Calculated properties

compound; symmetry; method; shear modulus G [GPa]; Young's modulus [GPa]
Ir₂Rh₂Si₃As; P2₁/c, no. 14; r²SCAN; 97; 251
vanadium monoxide; C2/m, no. 12; r2SCAN+U; 109; 270
Ho3BiS6; Ia-3; r²SCAN; 27; 71
Al₃Be₂Cu₅Y₂; C2/m, no. 12; r²SCAN; 70; 174
PdNiY₃; R3, no. 146; r²SCAN; 8; 23
ZnReHf₂; Fm3̄m, no. 225; GGA-PBEsol; 64; 172
ThSiO; Cmcm, no. 63; r²SCAN; 76; 191
CuY₃SiSe₇; P6₃, no. 173; r²SCAN; 29; 75
YHoLi₂Te₄; P2/m, no. 10; r²SCAN; 23; 58
tetragonal scheelite BVO; -; r2SCAN+rVV10; 50; 135
Hf₆Ra₂N₉; P1̄, no. 2; r²SCAN; 61; 158
V₄C₃N; Pm3̄m, no. 221; r²SCAN; 219; 529
Mg₄SrGe₃; P4/mmm, no. 123; r²SCAN; 43; 102
Na12B3N7; P1; r²SCAN; 20; 52
Ta4PtZn2; P6/mmm; r²SCAN; 111; 284
Hf₂BN; P6₃/mmc, no. 194; r²SCAN; 172; 415